compound  space group  method  shortest distance from Ca to another atom [Å]
CaAs₂  C2/m, No. 12  r2SCAN  3.027